DFT results

Within r2SCAN+rVV10, the band of the rock of CH3 bonded to C (2 modes per cell) at the reacting site after the step O-H* + SiMe3(NEt2) → O-SiMe2(NEt2)* + CH4 on amorphous SiO2 with 4.1 OH per nm² (1.5 nm² cell) (remark: one small patch, and a learned potential made the glass; the product may have lower forms) is found to have a weight of the assigned motion in the band of 53 %.

The band of the umbrella of CH3 bonded to C (mixed with the bend of CH bonded to two C and O; 2 modes per cell) at the reacting site after the step O-AlMe(OiPr)* + H2O → O-Al(OH)(OiPr)* + CH4 (earlier: AlMe2(OiPr) monomer binds at O-H and loses Me as CH4) on amorphous InGaZnO4 with 6.9 OH/nm² (cell area 1.2 nm²) was studied in r2SCAN+rVV10 (remark: one small patch, and a learned potential made the glass; the product may have lower forms), where its weight of the assigned motion in the band equals 63 %.

Within r2SCAN+rVV10, the band of the bend of CH bonded to two C and Mo (mixed with the C-C stretch of CH bonded to two C and Mo; the higher in wavenumber of 2 such; one mode per cell) at the reacting site after the step RuCp2 → Ru(C5H5)* + C5H5* on pristine Mo(110) (cell area 1.1 nm²) (remark: the product may have lower forms) is found to have a weight of the assigned motion in the band of 50 %.

Within r2SCAN+rVV10, the band of the bend of NH bonded to two Si (the lower in wavenumber of 2 such; one mode per cell) at the reacting site after the step N-H* + SiMe3(NMe2) → N-SiMe3* + HNMe2 on Si(100)-(2×1), with one NH2 and one H on each dimer, and every NH2 on the same side of the row (1.2 nm² cell) (remark: the product may have lower forms) is found to have a weight of the assigned motion in the band of 66 %.

The band of the rock of CH3 bonded to N (mixed with the antisymmetric N-C stretch of CH3 bonded to N; the 3rd highest in wavenumber of 3 such; 2 modes per cell) at the reacting site after the step SiMe3* → SiMe2* + Me* (earlier: SiMe3(NMe2) dissociates at its bond to NMe2) on pristine Ru(0001) (cell area 1.0 nm²) was studied in r2SCAN+rVV10 (remark: the product may have lower forms), where its weight of the assigned motion in the band equals 70 %.